Calculated properties

compound & symmetry & case & functional & shortest K–S separation, defect charge +1 [Å] \\
\hline
2H-WS2 & P63/mmc & interstitial K & r2SCAN+rVV10 & 2.65 \\